| Crystal | Method | Trap depth of the first electron [eV] | E_opt of the first trapped electron [eV] | Effective correlation energy U [eV] | Binding energy (BE) [eV] |
|---|---|---|---|---|---|
| threefold vacancy beside Sn in HfO2 at Δμ(O) = −3 eV | VASP (PBEsol, Makov-Payne) | 1.80 | 3.15 | -0.512 | 0.393 |